{"compound": "initially bare rutile TiO2(110), after replacing 1.7 O per nm² by S", "system": "1.15 nm² cell", "method": "r²SCAN+rVV10", "remark": "from a provisional projection; sensitive to the slab's thickness", "mean S-Ti ICOHP for added S bonded to 3 Ti [eV]": -3.17, "mean S-Ti bond order (ICOBI) for added S bonded to 3 Ti": 0.67}